a-SiO2 with 4.1 surface OH sites per nm², band of the O-H stretch of hydrogen-bonded OH bonded to Si (one mode per cell) at the reacting site after the step O-H* + O-Si(nPr)Cl2* → (O)2Si(nPr)Cl* + HCl (earlier: Si(nPr)Cl3 binds at O-H and loses Cl as HCl), computational cell 1.5 nm² in area
functional: r²SCAN+rVV10
remark: such values missed their lab check in r2SCAN+rVV10; one small patch, and a learned potential made the glass; the product may have lower forms; rough for a hydrogen-bonded group
anharmonic vibrational frequency in the Morse approximation: 3440 cm-1